According to r²SCAN, AgLa3Se7Si (P63, no. 173) (calculated at 300 K) has an upper cut-off frequency enclosing 50% of the integrated spectral thermal conductivity κ(ω) of 34 cm-1 and an upper cut-off frequency enclosing 90% of the integrated spectral thermal conductivity κ(ω) of 77 cm-1.